lead metastannate (PbSnO3) [R-3]
functional: DFT (PBEsol)
elastic stiffness constant C33: 18.37 GPa
elastic stiffness constant C44: 17.87 GPa
Poisson's ratio from the Hill-averaged bulk and shear moduli: 0.253
longitudinal wave speed cL in a polycrystal: 3.075 km/s
polycrystalline transverse sound velocity: 1.770 km/s
elastic-constant Debye temperature TD: 229.9 K